{"compound": "La8O4SeS7", "space_group": "Pm", "method": "SevenNet-l3i5 (machine-learned potential)", "volume [Å³/atom]": 23}